Calculated properties

reaction Ru(C2H5)Cp(CO)2* → RuCp(CO)2* + C2H5* on Ru(0001) precovered with 10.1 O per nm², simulation cell of 1.59 nm² in the surface plane by RPBE//rev-vdW-DF2 (remark: it binds differently on the clean surface; the top lies below the separated reactants or products) => transition-state destabilization relative to the clean surface, both energies referenced to the gas (positive = less stable) 1.10 eV